Computed values

rev-vdW-DF2 run on (112) slab of tetragonal MoSi2 with one B atom substituted at the Mo site 3.1 Å below its Si-terminated surface, optimized geometry has B off its nominal site (remark: this method missed its lab check on pure metals; a host atom moved far off its site; metastable, as the impurity lies lower away from the site; reference state: metastable, as the impurity lies lower away from the site) finished: segregation energy E_seg with respect to the same type of site at a depth of 5.0 Å (negative if this site is favoured) = -1.40 eV
PBEsol ΔSCF on r2SCAN+rVV10 geometries run on hydroxylated monoclinic ZrO2(-111), with 4.5 bridging OH per nm², surface O atom (bonded to 2 H and Zr; donating an H bond to Br; 1.0 Å above the adsorbate-free surface's top heavy atom) beside reacted HBr (split into Br (on Zr) and H (on O)), coverage 0.75 per nm² (remark: its lab check passed, but had no case like this; other products may be lower) finished: O 1s binding energy (referenced to the vacuum level of the adsorbate-free surface, calibrated to one measured line) = 538.28 eV, O 1s core-level shift with respect to the substrate line = 3.45 eV
CCSD(T)//ωB97X-D3(BJ) run on vapor-phase elimination of atomic H from ScH2(OH) to give ScH(OH) (remark: not checked against measurements) finished: dissociation energy at 0 K = 3.18 eV
LAK on r2SCAN geometries run on silicon (space group Fd-3m) substitutionally doped with arsenic to 2.3×10²⁰ atoms/cm³ (0.463 atomic percent), neutral dopants in a periodic supercell, undoped r2SCAN lattice parameters, without SOC (remark: the same calculation in HSE06 missed its lab check) finished: Fermi level position above the VBM = 1.241 eV, conduction-electron optical mass m_opt = 0.335 mₑ, unscreened plasma energy ħω_p = 0.973 eV
r2SCAN-D4//ωB97X-D3(BJ) run on reaction B(OH2)(g) → B(g) + H2O(g) (remark: not checked against measurements; the neutral has a lower form) finished: dissociation energy at 0 K = 0.37 eV
r2SCAN molecular dynamics run on fluorinated monoclinic HfO2(-111) surface with 18.3 F atoms per nm², one impact of a neutral 5 eV H atom, incident along the normal, aimed at a point 0.1 Å from the highest Hf atom, on a line that passes 0.54 Å from F 1.8 Å above the top and 0.10 Å from Hf at the top, slab at 0 K (remark: the total energy wasn't well conserved; one trajectory, not a mean) finished: kinetic energy of the remaining atoms at the end of the simulation (103 fs) = 0.33 eV, increase in potential energy at the end of the 103 fs run = 0.43 eV, E_diss (damping into the surrounding solid, end of the 103 fs run) = 0.02 eV
TASK run on V_O near the interfaces of SiO2 on polar-terminated GaN, amorphous SiO2 on GaN(000-1) (N face), interface no. 2, 1.4 Å from the interface into the SiO2, site with 2 Si nearest neighbours (remark: one site in one model; shallow levels aren't counted; includes a wider rearrangement of the stack) finished: most stable defect charge state with the Fermi energy at the valence-band maximum of GaN = 2 e, most stable defect charge when the Fermi energy is at the bottom of the GaN conduction band = 0.00 e
DFT-HSE06 run on amorphous InGaZnO4 with an amorphous SiO2 overlayer (model #2), Si atom (bonded to 4 O at 1.63 to 1.64 Å; 5.5 Å into the amorphous SiO2 from the interface) in a stack (remark: one small model of the interface) finished: IAO partial charge on Si in the ground state = 1.81 e
DD-r2SCAN run on 4H-silicon carbide [P63mc, no. 186], V_C–B_C, ground-state structure at each charge state q (remark: not checked against measurements) finished: relaxation volume in charge state -1 with the Fermi level at the valence band maximum = 2.9 Å³, relaxation volume ΔV_rel of the -1 charge state, Fermi energy at the conduction band edge = 2.4 Å³, sensitivity of the defect formation energy to biaxial tensile strain in the (001) plane, charge state -1, electron chemical potential at the VBM = -18 meV/%, strain derivative of the defect formation energy for uniaxial stress along [100] (tensile strain positive), charge state -1, EF at the VBM, minimum over defect orientations = -88 meV/%, formation energy change per unit tensile strain under [100] uniaxial stress, highest value over orientations, q = -1, EF at the valence band maximum = 138 meV/%
r2SCAN ΔSCF on r2SCAN+rVV10 geometries run on Ru(0001) slab with an ordered (2×2) overlayer of O adatoms in threefold hcp positions (¼ monolayer), C atom (in C7H9; bonded to H and 2 C, and to Ru of the surface; C-C 1.43 to 1.45 Å, C-surface Ru 2.23 Å; one of 3 alike) of the adsorbed product of the step Ru(EtCp)2 → Ru(EtCp)* + EtCp*, coverage = 0.99/nm2 (remark: its lab check passed, but had no case like this; the product may have lower forms) finished: C 1s core-level binding energy (CLBE, Fermi-level reference, aligned to one measured peak) = 284.08 eV
one-shot HSE06 on r2SCAN+rVV10 orbitals and geometries run on free-standing α-Al2O3(11-20) thin film (corundum, R-3c, 6 cation layers), indexed with a = 4.8 Å, b = 4.8 Å, c = 13.0 Å, coverage of 5 H2O per 36 Å² on each surface (remark: the same calculation in r2SCAN+rVV10 missed its lab check) finished: surface energy γ (mean of both faces, relative to the crystal and free H2O at 0 K) = -0.46 J m⁻², reaction energy per H2O taken up by the bare film (negative if exothermic) = -1.147 eV
ωB97M-V/SMD//B3LYP-D4 run on Si–O bond cleavage in Si(OH)3-OSi(OH)3 (a cluster model of SiO2) by H3PO4 together with H3O⁺ in aqueous solution, 3 additional explicit water molecules, 1 M preassociated etchant, associative pathway (remark: this method missed its lab check) finished: Gibbs energy change ΔG for forming the prereaction complex from the separated reactants at 25 °C = 21.6 kJ/mol, G(TS1) − G(separated reactants) for Si–O bond formation with H transfer at 25 °C = 61.2 kJ/mol, Gibbs free energy of the intermediate (adduct) relative to the separated reactants at 25 °C = 30.2 kJ/mol, free energy of the second transition state (Si–O bond breaking and 2 hydrogen transfers) with respect to the isolated reactants at 25 °C = 65.2 kJ/mol, ΔG of the product complex vs. separated reactants (25 °C) = 28.4 kJ/mol
rev-vdW-DF2 run on the reaction Al(C2H5)(CH3)* → Al(CH3)* + C2H5* on Al-terminated Al3Ta(110) (remark: this method puts whole depositions too far uphill) finished: ΔrE for separately adsorbed species = 0.24 eV
RPBE//r2SCAN+rVV10 run on chlorine-passivated Si(100)-2×1 surface with one chlorine atom on each dimer atom, etch step Cl2(g) → Cl (on a further Si) + Cl (on a further Si), with the surface's Si-Si parted (the first reaction of Cl2 near the C-Si back bond of (*Si)2CCl2; once the site has reacted with 1 Cl2; C in place of the reacting Si atom), 1.18 nm² surface cell (remark: not checked against measurements; includes the strain of a crowded layer) finished: binding energy of the reactant to the surface (negative if bound) = 0.12 eV, energy of reaction (infinitely separated reactants to product) = 0.01 eV
rev-vdW-DF2 on r2SCAN+rVV10 geometries run on one lead atom on an unsupported 1H-MoS2 monolayer with two neighbouring sulfur vacancies on the upper side (remark: not checked against measurements; assumes that the spin changes freely) finished: Ea for penetration of the sheet from above, from the landing site = 6.17 eV, through-sheet diffusion barrier from below, starting at the landing site = 4.81 eV
transition-state theory on ωB97M-V//r2SCAN+rVV10 run on amorphous Si2N2O (1.7 NH2/nm², 3.4 OH/nm², 3.4 NH/nm²), reaction N-H* + SiH3Cl → N-SiH3* + HCl, surface cell area 1.18 nm², p = 10 Pa (remark: r2SCAN+rVV10 missed its lab check on sticking probabilities; its edge-sharing tetrahedra may be unusually reactive; one patch of a glass that a learned potential made; the saddle may be that of another motion; the slab has a lower form) finished: log10 of the rate constant from the adsorbed state in s⁻¹ at 250 °C = 4.3
LAK on r2SCAN geometries run on amorphous InGaZnO_x (In/Ga/Zn molar ratio 2/1/1), O atom (bonded to 3 In and 1 Zn; 2.78 Å from the defect) at an O vacancy (charge +2; the missing O was bonded to 2 In, 1 Ga and 1 Zn; nearest metals In at 2.1 Å, Zn at 2.4 Å, Ga at 2.4 Å, In at 2.7 Å and In at 3.5 Å) (remark: such values missed their lab check; a learned potential made the glass; the structure isn't a minimum in HSE06; the sign means little, as η is near 1) finished: electric quadrupole coupling constant C_Q of the O-17 nucleus = 1.76 MHz
TASK run on an O vacancy near the interface of monoclinic HfO2(001) on amorphous SiO2, 0.2 Å into the monoclinic HfO2 from interface 1, at a site bonded to 2 Hf + 1 Si (remark: one site in one model; a metastable level in HSE06; the same calculation in HSE06 missed its lab check) finished: E(+1/0) − Ev, m-HfO2 = 2.47 eV
LAK run on rhodium silicide Rh2Si [Pnma, no. 62], r2SCAN-optimized geometry with lattice parameters b < a < c finished: average Fermi velocity = 2.82 ×10⁵ m/s
harmonic transition-state theory on optB88-vdW//rev-vdW-DF2 run on CH2CO(a) → CH2(a) + CO(a) on the molybdenum (110) surface (remark: the same calculation in rev-vdW-DF2 missed its lab check on barriers) finished: log10 of the forward rate coefficient in s⁻¹ at 200 °C = 5.5, log10 of the forward rate coefficient in s⁻¹ at 300 °C = 6.8, log10 of the forward rate coefficient in s⁻¹ at 400 °C = 7.8, log10 of the backward rate constant in site⁻¹ s⁻¹ at 300 °C and unit coverages = 4.4, log₁₀ of the surface reaction probability per collision from the gas phase at 300 °C = 0.0
DFT-r2SCAN run on W solute at the Ir Σ5(310)[001] STGB (fcc), 1.07 solute atoms/nm² (remark: this method missed its lab check) finished: minimum segregation energy over all sites, relative to the most stable bulk Ir site (negative if bound) = -0.32 eV
PBE0-D3(BJ)//ωB97X-D3(BJ) run on gas-phase ion-pair formation e⁻ + ZrF(NMe2)2 → Zr(NMe2)2⁺ + F⁻ + e⁻ (remark: not checked against measurements) finished: thermochemical threshold Eth(0 K) = 9.02 eV
PBE0-D3(BJ)//ωB97X-D3(BJ) run on gaseous MoCl3(OtBu), name: (tert-butoxo)trichloromolybdenum (remark: not checked against measurements) finished: vertical IP = 8.13 eV, adiabatic ionization energy = 7.73 eV, EA_vert = 1.29 eV, adiabatic electron affinity EA_ad = 2.16 eV, anion vertical detachment energy = 3.02 eV
LAK on r2SCAN geometries run on gallium zinc oxide (amorphous, 5 Ga per 1 Zn), O atom (bonded to 4 Ga; 2.86 Å from the defect) at interstitial H (charge -1; as a hydroxyl; nearest metals Ga at 2.3 Å, Zn at 2.8 Å, Ga at 3.0 Å, Ga at 3.1 Å and Ga at 3.1 Å) (remark: such values missed their lab check; a learned potential made the glass; metals trap two of the electrons, and in HSE06 such forms are almost never as stable as charge +1) finished: electric quadrupole coupling constant C_Q of the O-17 nucleus = -1.24 MHz
ωB97M-V//ωB97X-D3(BJ) run on F⁻ + PbO⁺ ion-pair channel of gas-phase PbOF under electron impact (remark: not checked against measurements) finished: thermochemical threshold Eth(0 K) = 8.58 eV
r2SCAN-D4//ωB97X-D3(BJ) run on the reactant complex of the gas-phase oxidative addition Ir(C2H4)Cp + SiH2Cl2 → Ir(SiH2Cl)(C2H4)CpCl, singlet (remark: not checked against measurements) finished: ΔH_298 with respect to the isolated reactants = -52.4 kJ/mol
one-shot HSE06 on r2SCAN+rVV10 orbitals and geometries run on isolated slab of 6 cation layers cleaved from bulk rutile TiO2 (P42/mnm) along the (101) plane, 2 by 1 cell, top and bottom faces each with 2 × (peroxidic O added) per 50 Å² cell (remark: not checked against measurements; one-shot gaps come out too wide in this compound; the k-mesh can miss a band edge) finished: electron affinity χ (two-surface average) = 4.13 eV, calculated E_gap (counting any surface states) = 3.88 eV
LAK + Boltzmann transport run on clean, step-free B20 CoSi(201) surface terminated by Si, cleaved so that the top layer lies 0.37 Å above the next layer, (Si), 1×1 cell (remark: the same calculation in r2SCAN missed its lab check on pure metals; leaves out conduction by topological surface states; a lower electronic state was found but not used) finished: drift-momentum loss fraction 1 − p on electron scattering (specular = 0) = 0.284, Δρ·d per surface, thick-film limit, averaged over current directions = 67.10 μΩ cm nm, Δρ·d per surface, thick-film limit, I ∥ [010] = 40.24 μΩ cm nm, Δρ·d per surface, thick-film limit, I ∥ [10-2] = 94.11 μΩ cm nm, complement of the specularity parameter, 1 - p, before structural relaxation (0 for specular scattering) = 0.273, surface-scattering contribution to the resistivity–thickness product per surface, thick-film limit, for fully diffuse scattering (p = 0) = 236.25 μΩ cm nm
ωB97X-D3(BJ) run on gaseous VI3⁻, quartet, anion of: vanadium triiodide finished: net Hirshfeld charge on the V atom = 0.10 e, net charge on each I atom from Hirshfeld population analysis = -0.37 e, Hirshfeld spin population ρ_spin(V) = 2.82, integrated spin density on each I atom (Hirshfeld partitioning) = 0.06
rev-vdW-DF2 run on Ru in place of one Si atom in the top plane of the Si-terminated IrSi(011) surface, axes b < a < c finished: height of the ruthenium atom over the uppermost atoms of the pristine surface = 0.30 Å, Ru off-centering distance = 0.43 Å, shortest d(Ru–Si) = 2.48 Å, shortest d(Ru–Ir) = 2.52 Å, Bader effective charge of Ru = 0.07 e, maximal displacement magnitude among host atoms = 0.23 Å
LAK on r2SCAN geometries run on low-density non-crystalline InGaZnO4 (mass density 5.53 g/cm³), O atom (bonded to 1 In and 2 Ga; 2.98 Å from the defect) at interstitial H (charge -1; as H on metal; nearest metals In at 1.7 Å, Zn at 2.7 Å, In at 2.7 Å, Zn at 3.9 Å and Ga at 3.9 Å) (remark: such values missed their lab check; a learned potential made the glass; usually not the lowest form at this charge; includes a lasting rearrangement of the glass) finished: electric quadrupole coupling constant C_Q of the O-17 nucleus = 6.13 MHz
PBE0-D3(BJ)//ωB97X-D3(BJ) run on gaseous Si(tBu)F3, name: (tert-butyl)trifluorosilane (remark: not checked against measurements; the ion is at best metastable) finished: anion vertical detachment energy = 1.66 eV